First-principles data

With HSE06, we obtain for Br replacing Se in monoclinic As2Se3 (on the 4e site with 2 As neighbours at a mean 2.43 Å) (remark: this method missed its lab check on levels) an emission width at 300 K (hole capture at charge 0) of 0.39 eV.

With HSE06, we obtain for W replacing Al in yttrium aluminum garnet (Y3Al5O12) (on the 16a site with 6 O neighbours at a mean 1.92 Å) an emission width at 300 K (hole capture at charge +1) of 0.73 eV.

With DD-RSH-CAM, we obtain for B replacing Sc in cubic Sc2O3 (on the 24d site with 6 O neighbours at a mean 2.12 Å) (remark: a charge may not be stable) an emission width at 300 K (electron capture at charge +1) of 0.75 eV.

With HSE06, we obtain for Y replacing In in monoclinic InAl7N8 [Cm, no. 8] (an ordered alloy) an emission width at 300 K (electron capture at charge +1) of 0.57 eV.

With DD-RSH-CAM, we obtain for B replacing Zr in orthorhombic HfZrO4 [Cmmm, no. 65] (remark: this method missed its lab check on levels) an emission width at 300 K (electron capture at charge 0) of 0.85 eV.

With HSE06, we obtain for Au replacing Si in 3C-SiC [F-43m, no. 216] an emission width at 300 K (hole capture at charge -1) of 0.35 eV.

With HSE06, we obtain for Ni in an interstitial position in monoclinic GaAl7N8 [Cm, no. 8] (an ordered alloy) (remark: a lower state may be missing; this method missed its lab check on levels) an emission width at 300 K (hole capture at charge 0) of 0.62 eV.

With DD-RSH-CAM, we obtain for Cu in an interstitial position in orthorhombic HfO2 [Pca21, no. 29] (remark: a lower state may be missing; the carriers may be the host's own; this method missed its lab check on levels) an emission width at 300 K (electron capture at charge +2) of 0.77 eV.

Calculations on W replacing Ga in zincblende GaSb [F-43m, no. 216] with HSE06 (remark: an unsure finite-size correction) yield an emission width at 300 K (electron capture at charge +1) of 0.20 eV.

Calculations on Hf replacing Zn in zincblende ZnTe with DD-RSH-CAM yield an emission width at 300 K (electron capture at charge +2) of 0.23 eV.

With DD-RSH-CAM, we obtain for As in an interstitial position in zincblende BP (remark: a lower state may be missing; not converged with the cell's size; this method missed its lab check on levels) an emission width at 300 K (hole capture at charge -1) of 0.28 eV.

With HSE06, we obtain for Ga replacing Ge in argutite (GeO2) (remark: not checked against measurements) an emission width at 300 K (electron capture at charge 0) of 0.73 eV.

Calculations on Ti replacing Al in monoclinic ScAl7N8 [Cm, no. 8] (an ordered alloy, on the 2a site with 4 N neighbours at a mean 1.91 Å) with HSE06 (remark: this method missed its lab check on levels) yield an emission width at 300 K (hole capture at charge 0) of 0.63 eV.

Calculations on Pt in an interstitial position in rocksalt MgO with DD-RSH-CAM (remark: a lower state may be missing; a charge may not be stable; this method missed its lab check on levels) yield an emission width at 300 K (electron capture at charge +1) of 0.82 eV.

With HSE06, we obtain for Ta on Mg's site in rutile MgF2 [P42/mnm] an emission width at 300 K (hole capture at charge +1) of 0.84 eV.

With DD-RSH-CAM, we obtain for Cl on O's site in Dy2O3 [Ia-3] (remark: a lower state may be missing; this method missed its lab check on levels) an emission width at 300 K (hole capture at charge 0) of 0.65 eV.

With DD-RSH-CAM, we obtain for Hf replacing Al in normal spinel MgAl2O4 (remark: a lower state may be missing; this method missed its lab check on levels) an emission width at 300 K (hole capture at charge 0) of 0.81 eV.

With DD-RSH-CAM, we obtain for Co on Al's site in wurtzite AlN [P63mc] (remark: this method missed its lab check on levels) an emission width at 300 K (electron capture at charge 0) of 0.64 eV.

With DD-RSH-CAM, we obtain for Ir replacing Si in α-quartz SiO2 [P3221, no. 154] an emission width at 300 K (hole capture at charge -1) of 0.83 eV.

With DD-RSH-CAM, we obtain for Ru in an interstitial position in rutile SnO2 [P42/mnm, no. 136] (remark: a lower state may be missing; this method missed its lab check on levels) an emission width at 300 K (electron capture at charge +4) of 0.62 eV.

Calculations on Ru in an interstitial position in c-BN with HSE06 (remark: a lower state may be missing; a charge may not be stable; this method missed its lab check on levels) yield an emission width at 300 K (hole capture at charge +1) of 0.69 eV.

With DD-RSH-CAM, we obtain for vanadium replacing Ga in zincblende GaP (remark: this method missed its lab check on levels) an emission width at 300 K (hole capture at charge -1) of 0.27 eV.

Calculations on Ni in an interstitial position in tetragonal perovskite BaTiO3 with DD-RSH-CAM (remark: the perfect host is probably unstable at 0 K; a lower state may be missing; this method missed its lab check on levels) yield an emission width at 300 K (electron capture at charge +3) of 0.65 eV.

With HSE06, we obtain for F replacing O in LiNbO3-type LiTaO3 (remark: this method missed its lab check on levels) an emission width at 300 K (hole capture at charge 0) of 0.66 eV.

With HSE06, we obtain for W replacing Zr in ferroelectric orthorhombic ZrO2 an emission width at 300 K (hole capture at charge +1) of 0.67 eV.

Calculations on Re replacing Ta in B-Ta2O5 [C2/c, no. 15] with DD-RSH-CAM yield an emission width at 300 K (hole capture at charge +1) of 0.78 eV.

Calculations on Bi replacing Al in CuAu-ordered GaAlAs2 [P-4m2, no. 115] (an ordered alloy) with HSE06 yield an emission width at 300 K (hole capture at charge 0) of 0.20 eV.

With DD-RSH-CAM, we obtain for W in an interstitial position in diamond cubic Si [Fd-3m, no. 227] (remark: a lower state may be missing; this method missed its lab check on levels) an emission width at 300 K (electron capture at charge +1) of 0.18 eV.

With HSE06, we obtain for As on Hf's site in 1T-HfS2 [P-3m1] (remark: may be too shallow; a less sure level; this method missed its lab check on levels) an emission width at 300 K (electron capture at charge 0) of 0.34 eV.

Calculations on C replacing S in 2H-MoS2 [P63/mmc, no. 194] with DD-RSH-CAM yield an emission width at 300 K (electron capture at charge 0) of 0.19 eV.

With DD-RSH-CAM, we obtain for Si replacing F in α-AlF3 [R-3c, no. 167] (remark: a charge may not be stable) an emission width at 300 K (hole capture at charge +2) of 1.27 eV.

With HSE06, we obtain for Zn in an interstitial position in wurtzite CdS (remark: a lower state may be missing; a charge may not be stable; this method missed its lab check on levels) an emission width at 300 K (hole capture at charge +1) of 0.48 eV.